DFT results

According to GFN1-xTB (tight binding), InAl3P4 [Cm] has an average volume per atom of 22.7 Å³ per atom.